* trigonal ZrAs2O6F2 [P-3m1], at 2 GPa: r2SCAN+D3(BJ) atomic volume 13 Å³ per atom
* rhombohedral tin zirconium chloride (SnZrCl6) [R-3]: HSEsol atomic volume 27 Å³ per atom